DFT results

AlZn$_3$ (space group #166), (0001) in-plane biaxial strain of -1.5%; DFT-PBEsol; DOS within ~0.2 eV of E$_F$ 0.296 states/eV per atom
BiO$_2$ (space group #15); DFT (LDA); lowest optical-branch frequency at the BZ center (negative for an imaginary mode) 57.43 cm-1